Calculated properties

## grain-boundary diffusion of Cl along the Σ11 (113)[1-10] symmetric tilt boundary of fcc Cu
r²SCAN results
remark: this method missed its lab check
migration energy of the Cl–vacancy pair on Cu sites along [1-10]: 1.02 eV
migration energy of the Cl–vacancy pair on Cu sites along [33-2]: 1.25 eV
Cl interstitial(cy) migration barrier along [1-10]: 0.47 eV
Cl interstitial(cy) migration barrier along [33-2]: 1.04 eV